First-principles data

compound & space group & system & method & remark & result \\
\hline
tetragonal AgNaO & P4/mmm & 2/2 SL & PBEsol & - & E$_f$ -0.50 eV/atom \\
FeCoB2 & Amm2 & - & PW91 & - & density of states N(E) averaged over approximately E$_F$ ± 0.4 eV 0.633 states/eV per atom; spin polarization P close to the Fermi level -17.70 %; maximum local spin moment 0.839 Bohr magnetons \\
W2ReMoSe8 & P-6m2 & 1 + 1 superlattice & PBE & - & density of states N(E) averaged over approximately E$_F$ ± 0.4 eV 0.253 states/eV per atom; spin polarization P close to the Fermi level 13.57 %; maximum local spin moment 0.305 Bohr magnetons \\
tetragonal Cu$_3$Te$_2$ & P4mm & - & PET-OMat-S (machine-learned potential) & - & E$_f$ -0.05 eV/atom \\
orthorhombic As$_2$I$_2$SSe & Pmn2$_1$ & - & LDA & doubtful: it includes the strain energy of another functional's geometry & E$_f$ -0.37 eV/atom \\
MoS$_2$ & - & isolated sheet, 180°-twisted bilayer, S-on-S stacking & MS2 & - & E$_{vac}$ − E$_{VBM}$ 5.86 eV \\
tetragonal AlGaHgS$_4$ & I-4 & 1/1 SL & MACE-MPA-0 (machine-learned potential) & - & E$_f$ -0.69 eV/atom \\
tetragonal Al$_2$CoNi & P4/mmm & - & TPSS & - & density of states N(E) averaged over approximately E$_F$ ± 0.4 eV 0.424 states/eV per atom; spin polarization P close to the Fermi level 3.62 %; maximum local spin moment 0.724 Bohr magnetons \\
Bi2Te3 & - & sheet & LDA & - & E$_{vac}$ − E$_{VBM}$ 5.50 eV \\
trigonal Mg$_3$O$_2$S & P-3m1 & - & PBEsol & - & E$_f$ -2.15 eV/atom \\
orthorhombic ordered In$_{0.25}$Al$_{0.75}$As & Amm2 & - & PBEsol & - & V/N 24.1 Å³ per atom \\
hexagonal Cl$_6$LaY & P-6 & - & MACE-MPA-0 (machine-learned potential) & - & E$_f$ -2.46 eV/atom \\
hexagonal HfN$_4$W$_2$Zr & P-6m2 & 1/1 SL & PBEsol & - & V/N 10.9 Å³ per atom \\
AlGaNAs & P3m1 & - & r²SCAN & - & calculated E$_g$ 0.00 eV \\
Co2NiPtCu4 & P4mm & 2 + 2 superlattice & PBE & - & E$_f$ 0.04 eV/atom \\
ScCdInC2 & P-4m2 & - & MACE-MPA-0 (machine-learned potential) & - & E$_f$ 0.77 eV/atom \\